Calculated properties

When tetragonal BaMgO₂ in P4/nmm is calculated with GGA-PBEsol, the electron band mass is 0.51 m_e.
When CsLiGa2S4 in I-4 is calculated with PET-OMAD-S (machine-learned potential), the average volume per atom is 25 Å^3/atom.
We ran GGA-PBEsol on rhombohedral copper chromium diselenide in R3m (pressure: 5 GPa) and found that its frequency of the lowest Γ-point optical mode (negative values denote imaginary frequencies) is 89.00 cm-1.
When YInS2 in R3m is calculated with GGA-PBEsol, the hole conductivity effective mass (directional harmonic mean) is 0.294 m_e, the VRH shear modulus G is 22.38 GPa, the Hill-averaged Young's modulus is 57.76 GPa, the elastic modulus C11 is 77.68 GPa and the elastic modulus C12 is 26.69 GPa.
We ran PET-MAD-S 1.6 (machine-learned potential) on monoclinic Sn₂ZnN in C2/m and found that its formation enthalpy is 0.5 eV atom⁻¹.
We ran r²SCAN on rhombohedral ScNaS₂ in R3̄m and found that its formation enthalpy is -2.0 eV atom⁻¹.
When TiNbNi8Ga2 in P-1 is calculated with GGA-PBEsol, the bulk modulus B is 201 GPa.
We ran OFR2 on half-Heusler HfPtPb and found that its average volume per atom is 22 Å^3/atom.
We ran r²SCAN on orthorhombic Zn₂Al in Cmmm and found that its unit cell dimension a is 3.905 angstrom, its cell length b is 11.79 angstrom, its c lattice constant is 3.916 angstrom, its density is 5.812 g/cm^3 and its mean NN distance is 2.756 angstrom.
When rhombohedral Ga₅P₃AsSb in R3m is calculated with MACE-MPA-0 (machine-learned potential) (remark: without LO-TO splitting), the top zone-centre optical mode is 356 cm-1.
When Cd2InAl3O8 in R-3m is calculated with mBEEF, the computed direct band gap is 2.827 eV.
When rhombohedral WRu₃Si₄ in R3 is calculated with r²SCAN, the formation enthalpy is -0.5 eV atom⁻¹.
When rhombohedral SrCu₄P₂ in R3̄m is calculated with LDA (remark: doubtful: it includes the strain energy of another functional's geometry), the formation enthalpy is -0.4 eV atom⁻¹.
When monoclinic GeHfO₄ in P2₁/c is calculated with WC (remark: doubtful: it includes the strain energy of another functional's geometry), the formation enthalpy is -2.6 eV atom⁻¹.
When Cu2GaBSe4 in I-4 is calculated with GW (G₀W₀@r2SCAN), the computed energy gap is 1.7 eV.
When rhombohedral SnB₂TiO₆ in R3̄ is calculated with SOGGA, the frequency of the lowest Γ-point optical mode (negative values denote imaginary frequencies) is 26.14 cm-1.
When Ga3AlPSb3 in Cm is calculated with sX-LDA, the computed energy gap is 0.5 eV.
We ran r2SCANh on CsKCd2SPo2 in Cm and found that its computed energy gap is 1.9 eV.
We ran HSE on triclinic Au₂InGaSeTe₃ in P1 (pressure: 6 GPa) (remark: without LO-TO splitting) and found that its top zone-centre optical mode is 263 cm-1.
We ran SevenNet-0 (machine-learned potential) on rhombohedral AlBAsSb in R3m (remark: doubtful: it relaxed to a cell whose proportions differ from the given one's by over 8%) and found that its VRH shear modulus G is 17.47 GPa, its Hill-averaged Young's modulus is 48.40 GPa, its elastic modulus C11 is 89.19 GPa, its elastic modulus C12 is 45.10 GPa, its elastic modulus C13 is 79.73 GPa and its elastic modulus C33 is 122.5 GPa.
When La2YLuO6 in P-6m2 is calculated with GGA-PBEsol, the static dielectric constant κ is 15.
We ran optB86b-vdW on tetragonal SrPtSn₂Si in I4mm and found that its average volume per atom is 23 Å^3/atom.
When trigonal Ga₅AlN₂As₄ in P3m1 is calculated with GGA-PBEsol, the VRH shear modulus G is 35.96 GPa, the Hill-averaged Young's modulus is 94.24 GPa, the elastic modulus C11 is 121.9 GPa, the elastic modulus C12 is 67.20 GPa, the elastic modulus C13 is 47.36 GPa and the elastic modulus C33 is 182.2 GPa.
We ran PBEsol+DMFT on BaCuCrAs2 in I-4m2 and found that its highest long-lived on-site d-electron moment in the paramagnetic (PM) phase is 3.170 μB and its largest equal-time local magnetic moment of any d shell is 3.522 μB.
When In4Sb3P in Cm (-1% uniaxial strain along [001]) is calculated with SevenNet-l3i5 (machine-learned potential), the average volume per atom is 34 Å^3/atom.
When cubic ZrZnCuIn in F4̄3m is calculated with HSE03 (remark: without LO-TO splitting), the top zone-centre optical mode is 188 cm-1.
We ran SevenNet-l3i5+D3(BJ) (machine-learned potential) on tetragonal HfSn₃O₈ in P4̄m2 (uniaxial strain ∥ [001]: -1%) and found that its strain energy is 0.530 meV atom⁻¹ and its axial stress under uniaxial loading (tensile positive) is -1.212 GPa.
We ran r²SCAN on monoclinic Pd₃PtPb₄ in Pm (constrained to the Pd₃PtSn₄ lattice) and found that its mean NN distance is 2.688 angstrom and its average of the 6 shortest interatomic distances from the Pb site is 2.754 angstrom.
When HfAuAl in P63/mmc is calculated with WC (remark: doubtful: it includes the strain energy of another functional's geometry), the relative total energy (F4̄3m phase taken as zero) is -19.26 meV atom⁻¹.
We ran GGA-PBEsol on monoclinic titanium orthosilicate in P2/c and found that its formation enthalpy is -2.9 eV atom⁻¹.
We ran PET-OMat-S (machine-learned potential) on cubic TaAlCu₄ in F4̄3m and found that its frequency of the lowest Γ-point optical mode (negative values denote imaginary frequencies) is 63.93 cm-1.
We ran r2SCAN+SOC on cubic HfAuPtZn in F4̄3m and found that its density of electronic states g(E) within roughly 0.2 eV on either side of the Fermi level is 0.447 states/eV per atom and its Fermi-surface average of vF is 7.080 10⁵ m/s.